Computed values

compound & symmetry & system & theory & remark & result \\
\hline
Mg2Pt6B & Fm-3m, No. 225 & - & LAK & doubtful: it includes the strain energy of another functional's geometry & E_form -0.67 eV/atom \\
TaIr2Cu & P4/mmm, No. 123 & Hf on the Ta site (HfTa), 1 in 8 & LDA & doubtful: it includes the strain energy of another functional's geometry & substitution energy -1.26 eV \\
TaNbV2O10 & P1, No. 1 & neutral O vacancy (Vac_O) (site 8 of 10), 28-atom cell & PBEsol & doubtful: it relaxed to a cell whose proportions differ from the given one's by over 8% & net spin magnetisation per cell 2 μB; maximum atom-resolved spin moment 0.692 μB \\
SrAg2GeS4 & I222, No. 23 & - & r2SCAN+SOC & - & directionally averaged hole effective mass (harmonic mean) 0.449 m_e \\
(001) Mg3Zn9Al2 surface & Immm, No. 71 & 11.7 Å film & PBEsol & - & specific surface energy 0.94 J/m^2 \\
La3Ag2Al7 & R-3m, No. 166 & neutral La vacancy (VLa) (20-fold site), 48-atom cell, from the pure elements & r2SCAN & - & formation energy E_f 3.47 eV \\
BaFeP & P4/nmm, No. 129 & - & r2SCAN & - & volume per atom 24.8 Å^3/atom \\
FeCo2S4 & I41/amd, No. 141 & neutral Co vacancy (VCo), 28-atom cell & r2SCAN & - & electronic DOS in a window of about ±0.4 eV centered on the Fermi energy 0.664 states/eV per atom \\
(100) CdHg4Te5 surface & I-4m2, No. 119 & 6.9 Å film & r2SCAN & - & ionization potential 5.11 eV \\
(001) Na2Li2HfO4 surface & C2/m, No. 12 & 12.2 Å film & r2SCAN & - & ionization potential 4.42 eV \\
Ti4W4C5 & R3m, No. 160 & O on the C site (OC) (site 2 of 3), 1 in 10 & r2SCAN & - & substitution energy -1.96 eV \\
TiRh2 & Pnma & (100) surface, 10.5 Å film & r2SCAN-L & - & electronic DOS in a window of about ±0.2 eV centered on the Fermi energy 0.769 states/eV per atom \\
MgAgCl3 & P21/m, No. 11 & - & HISS & - & electron band mass 0.40 m_e \\
YZr5N6 & C2/m, No. 12 & neutral Zr vacancy (VZr) (site 2 of 3), 36-atom cell & r2SCAN & - & avg. 1NN radial relaxation around the defect (+ outward, − inward) 0.133 Å; maximum atomic displacement in the host lattice 0.149 Å \\
(10-11) U2PN2 surface & P-3m1, No. 164 & 8.7 Å film & PBEsol+SOC & doubtful & specific surface energy 2.09 J/m^2 \\
Li2CrO2F & P-3m1, No. 164 & Hg on the Li site (HgLi), 1 in 8 & r2SCAN+rVV10 & not the ground state & net spin magnetisation per cell 13 μB; maximum atom-resolved spin moment 2.609 μB \\